Relaxed structures from a DFT study of the aqueous cleavage of the Si-O bond of Si(C6H5)(OH)2-OSiH3 (a cluster model of a low-k film or a silane's monolayer) by OH⁻; 3 further explicit waters

They can include metastable forms and fragments. Learned potentials proposed many of the starting structures.

The reactants' complex (6 C, 17 H, 7 O and 2 Si atoms, charge -1, singlet), relaxed in B3LYP-D4 in a continuum of water:
32
pbc="F F F"
O -0.55 -1.933 -0.596
Si -0.016 -0.59 -1.263
O 1.582 -0.649 -1.702
C -0.289 0.896 -0.152
C 0.724 1.843 0.096
C 0.511 2.928 0.955
C -0.73 3.094 1.578
C -1.755 2.172 1.337
C -1.533 1.087 0.484
O -0.779 -0.256 -2.704
Si -1.833 0.795 -3.391
O 1.617 -0.521 2.387
O 1.152 -3.883 -0.168
O 2.993 -1.862 0.345
O -0.706 -1.913 2.019
H 1.338 -4.336 -1.003
H 2.178 -1.035 -1.015
H 1.7 1.728 -0.384
H 1.316 3.645 1.138
H -0.899 3.94 2.25
H -2.728 2.298 1.82
H -2.344 0.371 0.318
H -1.877 0.522 -4.848
H -3.196 0.623 -2.825
H -1.404 2.2 -3.171
H 0.753 -1.004 2.303
H 1.443 0.344 1.983
H 0.476 -3.166 -0.396
H 2.573 -1.397 1.107
H 2.445 -2.674 0.224
H -0.699 -1.906 1.007
H -1.46 -1.359 2.27

The products' complex (6 C, 17 H, 7 O and 2 Si atoms, charge -1, singlet), relaxed in B3LYP-D4 in a continuum of water:
32
pbc="F F F"
O -1.261 1.841 -0.443
Si -0.235 1.961 0.817
O -0.97 3.046 1.827
C -0.007 0.291 1.609
C -1.085 -0.615 1.675
C -0.923 -1.895 2.213
C 0.327 -2.297 2.697
C 1.41 -1.412 2.646
C 1.242 -0.131 2.108
O -0.897 -0.243 -1.905
Si -2.127 -1.272 -2.087
O 1.222 2.603 0.416
O 2.399 1.308 -1.633
O 1.423 -1.226 -1.079
O 0.396 1.336 -3.575
H -1.145 1.014 -1.03
H -0.5 3.297 2.635
H -2.066 -0.323 1.29
H -1.771 -2.583 2.249
H 0.458 -3.299 3.112
H 2.389 -1.722 3.021
H 2.1 0.545 2.063
H -1.795 -2.646 -1.599
H -3.344 -0.84 -1.333
H -2.549 -1.424 -3.514
H 1.713 2.152 -0.327
H 2.205 0.372 -1.384
H 1.766 1.459 -2.375
H 0.519 -0.889 -1.358
H 1.376 -1.293 -0.113
H -0.114 2.158 -3.628
H -0.155 0.726 -2.998

An intermediate (6 C, 17 H, 7 O and 2 Si atoms, charge -1, singlet), relaxed in B3LYP-D4 in a continuum of water:
32
pbc="F F F"
O -2.981 -0.654 -0.229
Si -1.592 -0.048 -0.986
O -1.531 0.11 -2.67
C -0.081 0.402 0.046
C 1.089 0.895 -0.562
C 2.207 1.255 0.195
C 2.179 1.132 1.59
C 1.023 0.651 2.215
C -0.092 0.291 1.449
O -2.261 1.635 -0.874
Si -2.067 2.936 0.074
O -0.31 -3.164 1.111
O -0.983 -1.736 -1.148
O 1.579 -2.211 -1.77
O 2.418 -2.298 0.85
H -3.606 0.056 -0.026
H -1.842 0.984 -2.944
H 1.132 1 -1.65
H 3.105 1.633 -0.302
H 3.052 1.412 2.185
H 0.992 0.551 3.304
H -0.983 -0.084 1.959
H -3.009 4 -0.373
H -2.366 2.654 1.507
H -0.693 3.507 0.016
H 0.639 -2.928 1.166
H -0.62 -2.648 0.326
H -1.548 -2.298 -1.699
H 1.923 -1.433 -2.233
H 0.62 -1.998 -1.59
H 2.199 -2.22 -0.112
H 2.408 -1.383 1.176
